Calculated properties

Crystal; Symmetry; System; Functional; Remark; Result
pristine TiN (100) facet; -; F atom (bonded to C) of intact adsorbed CF, adsorbed at an areal density of 0.86/nm²; RPBE ΔSCF on r2SCAN+rVV10 geometries; "its lab check passed, but had no case like this; at best metastable, as a reacted form is lower"; F 1s binding energy (referenced to the Fermi level, calibrated to one measured line) 685.48 eV
gas-phase dissociative ionization e⁻ + Ta(NtBu)(NMe2)3 → Ta(NtBu)(NMe2)2 + NMe2⁺ (rearranged) + 2 e⁻; -; -; B2GP-PLYP-D3(BJ)//ωB97X-D3(BJ); not checked against measurements; reaction threshold energy from thermochemistry at 0 K 9.85 eV
adsorbed Ni(CH2CHCH2)2 splitting into adsorbed Ni(CH2CHCH2) and adsorbed CH2CHCH2 on the Si-terminated (111) facet of NiSi2, precovered with 5.2 CH2CHCH2 nm⁻²; -; A = 1.15 nm²; harmonic transition-state theory on RPBE//rev-vdW-DF2; "the surface itself rearranges; it may split as it lands; the layer has a lower arrangement that the search missed; the layer rearranges into a higher form than its reference, and a lower one may exist; the search may have missed a lower arrangement of the layer; may be too fast, as any rise to the separated fragments isn't counted; the reactant is unbound in this method, so this means little"; "log10(k1/s⁻¹), forward step, T = 200 °C -11.0; log10(k1/s⁻¹), forward step, T = 300 °C -7.3; log10(k1/s⁻¹), forward step, T = 400 °C -4.8"
TiSi2O6 with an amorphous structure; -; one HCl molecule, at one cell's bottleneck, in a ring of 2 Ti, 4 Si and 6 O atoms, centred 1.8 Å from the nearest atom of the undisturbed glass, closest contact H to O 2.14 Å, at the transition state; r2SCAN+rVV10; "a learned potential made the glass; for the intact gas, which may also react with the glass"; "harmonic vibrational frequency of the guest's highest mode with the glass atoms frozen 2910 cm-1; ω_harm of the guest (2nd highest mode, fixed host) 400 cm-1; 3rd highest harmonic frequency of the guest (host atoms fixed) 360 cm-1; 4th highest harmonic frequency of the guest (host atoms fixed) 240 cm-1; 5th highest harmonic frequency of the guest (host atoms fixed) 190 cm-1"
bare β-Si3N4(0001); -; W atom (bonded to 4 N, and to 3 N of the surface) of intact adsorbed W(NtBu)2(NMe2)2, coverage 0.67 per nm²; r2SCAN ΔSCF on r2SCAN+rVV10 geometries; "not checked against measurements; the surface is metastable, as it has a lower form; partly dissociated, with a bond stretched by over 18%; less sure for a transition metal in a compound"; initial-state part of the W 4f7/2 shift (relative to W bonded to 4 N in gaseous W(NtBu)2(NMe2)2) 3.44 eV
gaseous PMe2(OiPr); -; name: isopropoxydimethylphosphine; CCSD(T)//ωB97X-D3(BJ); not checked against measurements; "IP_vert 8.55 eV; adiabatic ionization potential 7.62 eV"
gas-phase dissociative ionization e⁻ + MgCp(vinyl) → Mg(vinyl)⁺ + Cp + 2 e⁻; -; -; r2SCAN-D4//ωB97X-D3(BJ); not checked against measurements; reaction threshold energy from thermochemistry at 0 K 10.27 eV
a-GaZnO (Ga:Zn = 1:2); -; "H atom (neighbours Ga at 1.66 Å (which has 4 O), Zn at 1.68 Å (3 O); nearest O at 2.56 and 2.59 Å) at interstitial H (charge -1; as H on metal; nearest metals Ga at 1.7 Å, Zn at 1.7 Å, Ga at 2.6 Å, Zn at 2.9 Å and Zn at 3.3 Å)"; HSE06 on r2SCAN geometries; "such values missed their lab check, which had only other elements; a learned potential made the glass; usually not the lowest form at this charge"; "²H quadrupole coupling constant C_Q 0.078 MHz; EFG asymmetry parameter η 0.38"
amorphous In-Ga-Zn-O (In:Ga:Zn = 4:2:3); -; "Zn atom (neighbours O at 1.94, 1.94 and 2.06 Å; H at 1.58 Å; nearest metal Zn at 2.87 Å; 1.58 Å from the defect) at interstitial H (charge -1; as H on metal; nearest metals Zn at 1.6 Å, In at 2.0 Å, Zn at 2.7 Å, Zn at 2.8 Å and Zn at 3.1 Å)"; DFT-r2SCAN; "not checked against measurements; a learned potential made the glass; usually not the lowest form at this charge; includes a lasting rearrangement of the glass; without the cell's charged background, about 0.2 eV higher per unit of positive charge; with the core hole its sign may differ"; "initial-state chemical shift of the Zn 1s binding energy from its mean in the defect-free film 0.38 eV; initial-state chemical shift of the Zn 1s XPS binding energy from the same atom's defect-free value 0.29 eV"
a free-standing (100) film of 6 cation layers cut from polar orthorhombic (Pca21) Hf0.5Zr0.5O2; -; polar axis c, Hf and Zr in alternate planes, 1×2 cell, bare, doped with 1 Zn for Hf and 1 O vacancy per 51 Å² cell, dopants in the second cation layer at the face with the lower vacuum level before doping; r2SCAN+rVV10; not checked against measurements; "dissolution energy of wurtzite ZnO in the host, releasing monoclinic HfO2 1.069 eV per Zn; ΔE_vac(doped) − ΔE_vac(undoped), both taken as the originally higher-E_vac face minus the originally lower one -0.40 eV"
the reaction Al(C2H5)3* → Al(C2H5)2* + C2H5* on Al-terminated γ-TiAl(110) precovered with 2.9 CH3CH(CH3)O per nm²; -; 1.37 nm² cell; r2SCAN+rVV10//rev-vdW-DF2; "the same calculation in rev-vdW-DF2 missed its lab check on clean surfaces' barriers; the saddle has no imaginary mode on a rigid slab; any barrier to entering the layer is left out; the slab's lower magnetic state isn't used"; energy of the activated complex relative to the reactant in the gas phase -1.08 eV
4H-SiC (0001) bearing a single OH on each uppermost Si atom; -; ordered monolayer of the silanetriol C11H26O4Si (O-H* + R-Si(OH)3 → O-Si(OH)2R* + H2O, R = 11-hydroxyundecyl), coverage 4.88 molecules nm⁻², 2 per surface cell; optB88-vdW on rev-vdW-DF2 geometries; "this kind of calculation missed its lab check; on the hexagonally stacked one of this polytype's two terraces; such changes were mostly too negative; the silanes aren't cross-linked; the uncoated slab has two close forms, which differ in work function"; work function change upon coating (vacuum level shift, no band bending) 1.69 eV
bare (010) β-Ga2O3; -; "surface Ga atom (bonded to 5 O; 1.7 Å below the adsorbate-free surface's top heavy atom) beside reacted GaEt3 (split into C4H10Ga (on O) and C2H5 (on Ga)), adsorbed at an areal density of 0.73/nm²"; r2SCAN+rVV10; "the surface is metastable, as it has a lower form; other products may be lower"; "minimum Ga–O bond length 1.85 Å; longest Ga–O bond 2.13 Å"
OH-terminated amorphous InGaZnO4 (6.9 OH nm⁻²); -; "band of the Ga-O stretch of OH bonded to Ga (the lower in wavenumber of 2 such; one mode per cell) at the reacting site before the step O-H* + TiCl4 → O-TiCl3* + HCl, simulation cell of 1.2 nm²"; rev-vdW-DF2; "not checked against measurements; one small patch, and a learned potential made the glass"; out-of-plane IR intensity per cell 11 km/mol
amorphous In-Ga-Zn-O (In:Ga:Zn = 1:1:2); -; "O atom (bonded to 2 In and 2 Zn; 2.92 Å from the defect) at an O vacancy holding two H (charge 0; as two H on metals; the missing O was bonded to 1 Ga and 2 Zn; nearest metals Ga at 1.9 Å, Zn at 1.9 Å, Zn at 2.1 Å, Zn at 3.1 Å and Ga at 3.3 Å)"; DFT-r2SCAN; "not checked against measurements; a learned potential made the glass; with the core hole its sign may differ"; "initial-state chemical shift of the O 1s binding energy from its mean in the defect-free film -0.17 eV; initial-state chemical shift of the O 1s XPS binding energy from the same atom's defect-free value -0.02 eV"
V_In defect in the vicinity of the interface between Al2O3 and the As-terminated (001) surface of In0.5Ga0.5As; -; 5.4 Å into the In0.5Ga0.5As from interface 2, the lower As-terminated (001) face of In0.5Ga0.5As against Al2O3, at a site bonded to 4 As, Fermi level at the VBM of In0.5Ga0.5As, against tetragonal In; DFT-HSE06; "one site in one model; the defect moves or rebonds away from this site; a hybrid's energy for a metal is a doubtful reference; not checked against measurements"; "formation energy (q = +3) 2.45 eV; formation energy (q = +2) 2.49 eV; formation energy (q = +1) 2.44 eV"
Mg-doped AlAs (F-43m, 6.25% of Al sites substituted, 1.4×10²¹ cm⁻³); -; without spin-orbit coupling, periodic arrangement of neutral dopant atoms, undoped bulk r2SCAN cell dimensions; LAK on r2SCAN geometries; the same calculation in HSE06 missed its lab check; "hole conductivity effective mass 0.644 m_0; bare plasma frequency ωp 1.71 eV"
reaction AlH3(N(CH3)3)* → AlH2(N(CH3)3)* + H* on Ir(111) precovered with 2.5 Me-amd per nm²; -; 1.61 nm² cell, Me-amd: N,N'-dimethylacetamidinate; rev-vdW-DF2; -; "breaking Al-H bond distance at the TS 2.59 Å; imaginary frequency of the transition state (magnitude, rigid slab) 333 cm-1; total net Bader charge of the adsorbed species in the TS geometry 1.32 e; zero-point vibrational energy correction to the forward reaction barrier -0.07 eV"
tungsten silicide; I4/mmm, No. 139; vacancy-mediated Pd diffusion, substitutional on the Si site, paired with V_Si; DFT-r2SCAN; -; "QB(Pd, TS) from Bader charge analysis -0.87 e; transition-state palladium magnetic moment 0 μ_B; transition-state relaxation volume 5.6 Å^3; closest Pd-Si contact in the saddle-point configuration 2.36 Å; closest Pd-W contact in the saddle-point configuration 2.69 Å"
Si; Fd-3m; Ge on Si's site at the Frank partial of vacancy type, Burgers vector 1/3⟨111⟩, line along ⟨110⟩, fault plane (111), core structure: 5/7 ring, with every atom fourfold, one defect per 15.4 Å of line; HSE06 on r2SCAN geometries; not checked against measurements; "lowest-formation-energy charge state in the dislocation core, EF at midgap 0.00 e; most stable charge state in the bulk with the Fermi level at mid-gap 0.00 e"
gas-phase dissociation InPhCl2 → InPhCl + Cl; -; -; CCSD(T)//ωB97X-D3(BJ); not checked against measurements; BDE(0 K) 3.95 eV
ZnSnO3 with an amorphous structure; -; reaction Sn-O + H2 → Sn-H + H-O of one molecule with one Sn-O bond, single site chosen for a low-energy product: bond length 1.96 Å, Sn under attack bound to 5 O, departing O bound to 1 Sn and 2 Zn with angles of 110° and 112° to that bond; rev-vdW-DF2 on r2SCAN+rVV10 geometries; "the same calculation in r2SCAN+rVV10 missed its lab check on reaction energies; a learned potential made the glass; other bonds change too; the search is unsure in glasses with a metal; reducing the cations instead may be far more favourable; the attacked bond doesn't fully break"; overall reaction energy from the free gas molecule and guest-free glass to the product (negative if downhill) 0.14 eV
a single Zr adatom at a B step (with a triangular microfacet) of Pt(111); -; -; transition-state theory on r2SCAN+rVV10 with PBEsol's prefactor; "this method missed its lab check on barriers; the adatom is metastable, as it's lower once it enters or rearranges the surface; the slab's magnetism may be an artefact"; "single-path rate of adatom descent at the step via the hopping mechanism at 25 °C 96 s⁻¹; single-path rate of adatom descent at the step via the hopping mechanism at 100 °C 11000 s⁻¹; single-path rate of adatom descent at the step via the hopping mechanism at 250 °C 2.7e+06 s⁻¹; single-path rate of adatom descent at the step via the hopping mechanism at 400 °C 5.5e+07 s⁻¹"
a free-standing (111) film of 6 cation layers cut from cubic (fluorite, Fm-3m) CeO2; -; 1×2 cell, bare; r2SCAN+rVV10; not checked against measurements; "specific surface energy (mean of both faces) 1.05 J/m2; ΔE vs. bulk cubic (Fm-3m) fluorite 279.9 meV per cation; absolute value of the vacuum-level discontinuity across the film 0.00 eV"